Calculated properties

Q: What does DFT-r2SCAN give for an In atom (bonded to 5 O; 3.08 Å from the defect) at an O vacancy holding one H (charge -1; as H on metal; the missing O was bonded to 1 Ga and 2 Zn; nearest metals Ga at 1.8 Å, Zn at 2.3 Å, Zn at 2.7 Å, In at 3.1 Å and Ga at 3.8 Å) in low-density amorphous structure of InGaZnO4 at 4.75 grams per cubic centimetre (remark: such values missed their lab check, which had only other elements; a learned potential made the glass; metals trap two of the electrons, and in HSE06 such forms are almost never as stable as charge +1)?
A: The ¹¹⁵In nuclear quadrupole coupling constant (C_Q) is -116 MHz and the EFG tensor asymmetry is 0.72.